Calculated properties

r2SCAN gives the point defect C$_\text{i}$ in Ni$_3$Ge$_2$ in Cmcm a binding energy of an extra carbon atom to the host lattice of -2.53 eV, a ΔV on adding one C atom of 10.0 Å^3 and a net cell magnetic moment change ΔM for one added C atom of 0.00 μ_B.
r2SCAN predicts that a (101)-oriented surface of TlZnO(AsO$_4$) in Pnnm has an E$_{surf}$ of 0.31 J/m2.
HSE06 predicts that strontia in P6$_3$/mmc has a computed minimum vertical gap between the valence and conduction bands of 4.85 eV, a computed E$_{gap}$ with SO coupling of 4.70 eV, a ρ of 5.05 g/cm^3 and an E$_{hull}$ (compound itself excluded from the hull) of 34 meV/atom. As measured, SrO (Fm-3m) has a band gap of 5.7 eV. As measured, SrO (NaCl type, Fm-3m) has a smallest direct gap of 5.79 eV (single crystal, 2 K, direct gap at X point). As measured, SrO (cubic, Fm-3m) has a density of 5.1 g/cm³ (298 K).
r2SCAN gives Sc$_{33}$GeN$_{31}$ in P4mm a ρ of 4.31 g/cm^3, an E$_{hull}$ (compound itself excluded from the hull) of 46 meV/atom, a cohesive energy of 6.46 eV per atom and an electronic density of states at the Fermi level N(E$_F$) of 0.10 per eV per atom.
r2SCAN predicts that NiGaGe in R$\bar{3}$m has a formation energy from the elements of -0.26 eV per atom.
r2SCAN+rVV10 gives BiIn2Te3 in P-3m1 a cell volume per atom of 31.7 Å³/atom.
r2SCAN gives Th$_3$Pt$_5$ in P$\bar{6}$2m a cell volume per atom of 22.0 Å³/atom.
HSE06 gives Cs$_2$NiO$_4$ in Pnma a computed E$_{gap}$ of 2.57 eV.
HSE06 gives ordered Sr$_{0.5}$Ca$_{0.5}$O$_2$ in P2/c a computed minimum vertical gap between the valence and conduction bands of 5.32 eV.
r2SCAN+rVV10 predicts that In$_{10}$Ga$_4$Se$_{21}$ in P31c has a ρ of 5.40 g/cm^3 and an E$_{hull}$ (compound itself excluded from the hull) of 20 meV/atom.
r2SCAN gives Cu$_2$AlS$_3$ in Cc a ρ of 3.83 g/cm^3, an E$_{hull}$ (compound itself excluded from the hull) of -2 meV/atom, a cohesive energy of 4.12 eV per atom and an electronic density of states at the Fermi level N(E$_F$) of 0.56 per eV per atom.
r2SCAN predicts that Sm$_2$Zr$_2$O$_5$SeS in P4/nmm has a cell volume per atom of 17.5 Å³/atom.